Q: What does r²SCAN give for hexagonal Laves phase YOs$_2$ (remark: not checked against measurements; the lattice has imaginary phonons at 295 K in one or more functionals)?
A: The S$_F$,open/S$_F$,total is 98 % and the closed hole pocket share of the Fermi surface area is 2 %.